DFT results

Within CHGNet 0.3.0 (machine-learned potential), monoclinic Fe5VS8 [Pm] (-1.6% biaxial strain in the (001) plane) is found to have an energy relative to the unstrained cell of 1.901 meV/atom and a mean in-plane stress, positive in tension of -1.197 GPa. cubic Cu7Hg [Fm-3m] was studied in GFN1-xTB (tight binding), where its longitudinal speed of sound in a polycrystal equals 2.803 km/s, its transverse speed of sound in a polycrystal equals 1.074 km/s and its elastic Debye temperature equals 148.9 K.